{"compound": "reaction ReOCl2⁺(g) → ReOCl⁺(g) + Cl(g)", "method": "ωB97M-V//ωB97X-D3(BJ)", "remark": "not checked against measurements; a ground state's spin is unsure", "0 K dissociation energy [eV]": 4.22}
{"compound": "reaction LaOCl⁺(g) → LaO⁺(g) + Cl(g)", "method": "ωB97M-V//ωB97X-D3(BJ)", "remark": "not checked against measurements", "0 K dissociation energy [eV]": 1.25}
{"compound": "gas-phase dissociation C5F12⁻ (much stretched) → CF3CF2CF2CF2CF2⁻ + F", "system": "parent molecule: perfluoropentane", "method": "ωB97M-V//ωB97X-D3(BJ)", "remark": "not checked against measurements", "0 K dissociation energy [eV]": 3.30}
{"compound": "gas-phase dissociation MoCl3(NMe2)⁻ → MoCl3⁻ + NMe2", "method": "ωB97M-V//ωB97X-D3(BJ)", "remark": "not checked against measurements", "0 K dissociation energy [eV]": 2.51}